First-principles data

crystal  space group  case  functional  site-projected magnetic moment of the outermost Fe atoms [μ_B]
Fe$_3$Co$_4$Si(101) surface  I4/mmm, No. 139  top layer half a layer of Si, then Co  r2SCAN  3.17